Calculated properties

Task: estimate the r²SCAN with a full core hole result for an O atom (neighbours Ga at 1.87 Å (which has 4 O), Zn at 1.97 Å (4 O), Zn at 2.00 Å (4 O), In at 2.20 Å (6 O)) in InGaZnO4 quenched into the amorphous state at 3 K ps⁻¹ (pristine, quenched model 7, 1 eV broadening, energies calibrated against the measured ZnO peak) (remark: not checked against measurements; a learned potential made the glass).
Answer: X-ray absorption cross-section σ at O K-edge peak 1 of 3 1.10 Mb, O K-edge absorption cross section at the 2nd of 3 peaks 1.08 Mb and σ_peak (O K-edge XAS, peak 3 of 3) 0.32 Mb

Task: estimate the LAK with a full core hole on r²SCAN geometries result for an O atom (neighbours Ga at 1.84 Å (which has 4 O), Ga at 1.85 Å (4 O), Ga at 2.01 Å (5 O)) in amorphous Ga-Zn oxide (Ga:Zn = 1:1) (defect-free, quenched sample 4, 1 eV broadening, energy scale calibrated to ZnO's measured peak) (remark: not checked against measurements; a learned potential made the glass).
Answer: X-ray absorption cross-section σ at O K-edge peak 1 of 3 1.41 Mb, O K-edge absorption cross section at the 2nd of 3 peaks 0.81 Mb and σ_peak (O K-edge XAS, peak 3 of 3) 0.59 Mb

Task: estimate the LAK with a full core hole on r²SCAN geometries result for an O atom (neighbours Zn at 1.91 Å (which has 3 O), Zn at 2.07 Å (4 O), Zn at 2.14 Å (4 O), In at 2.14 Å (5 O); 2.35 Å from the defect) at an O vacancy (charge +2; the missing O was bonded to 1 In and 3 Zn; nearest metals Zn at 1.7 Å, Zn at 1.9 Å, Zn at 2.5 Å, In at 2.7 Å and Zn at 3.3 Å) in amorphous In-Zn oxide (In:Zn = 1:5) (1 eV broadening, energy scale calibrated to ZnO's measured peak) (remark: not checked against measurements; a learned potential made the glass; includes a lasting rearrangement of the glass).
Answer: X-ray absorption cross-section σ at O K-edge peak 1 of 2 1.14 Mb and O K-edge absorption cross section at the 2nd of 2 peaks 0.49 Mb

Q: What does r²SCAN with half a core hole give for an O atom (neighbours Ga at 1.86 Å (which has 4 O), Ga at 1.87 Å (4 O), In at 2.18 Å (5 O)) in In-Ga-Zn oxide (amorphous, 1:4:1 metal atomic ratio) (pristine, quenched model 3, 1 eV broadening, energies calibrated against the measured ZnO peak) (remark: not checked against measurements; a learned potential made the glass)?
A: The X-ray absorption cross-section σ at O K-edge peak 1 of 3 is 1.17 Mb, the O K-edge absorption cross section at the 2nd of 3 peaks is 1.27 Mb and the σ_peak (O K-edge XAS, peak 3 of 3) is 0.49 Mb.